formula  space group  system  theory  remark  absolute Seebeck coefficient S(T = 600 K) at doping level N = 1e+18 cm⁻³ [uV/K]  absolute Seebeck coefficient S(T = 600 K) at doping level N = 1e+19 cm⁻³ [uV/K]  absolute Seebeck coefficient S(T = 600 K) at doping level N = 1e+20 cm⁻³ [uV/K]  absolute Seebeck coefficient S(T = 600 K) at doping level N = 1e+21 cm⁻³ [uV/K]
Al(IO3)3  P63, #173  conduction electrons  r2SCAN + spin-orbit coupling  -  -676  -478  -286  -116
LiDyGe  P-62m, #189  holes  r2SCAN + spin-orbit coupling  The undoped crystal's own electrons and holes change the coefficient by 10 μV/K or more up to 10²⁰ per cm³ at 300 K, up to 10²⁰ at 600 K and up to 10²¹ at 900 K, and the second set's often at heavier doping and lower temperature too. Those values, of which some even have their sign reversed, hang on the overlap, and on giving electrons and holes the same relaxation time. r2SCAN can close a real gap. In the DFT code and without spin-orbit coupling, HSE06 gives these bands no gap  -35  -31  13  69
Cu2HfS3  P21/m  holes  r2SCAN + spin-orbit coupling  The undoped crystal's own electrons and holes change the coefficient by 10 μV/K or more up to 10¹⁸ per cm³ at 600 K and up to 10¹⁹ at 900 K, and the second set's often at heavier doping and lower temperature too. Those values hang on the gap, and on giving electrons and holes the same relaxation time. r2SCAN usually makes a gap too narrow. HSE06 gives these bands a gap of 1.40 eV  562  401  220  103
Cu2HgSnTe3Se  Cm  holes  r2SCAN + spin-orbit coupling  The undoped crystal's own electrons and holes change the coefficient by 10 μV/K or more up to 10²⁰ per cm³ at 300 K, up to 10²⁰ at 600 K and up to 10²⁰ at 900 K, and the second set's often at heavier doping and lower temperature too. Those values, of which some even have their sign reversed, hang on the overlap, and on giving electrons and holes the same relaxation time. r2SCAN can close a real gap. HSE06 gives these bands a gap of 0.15 eV  -8  -1  51  77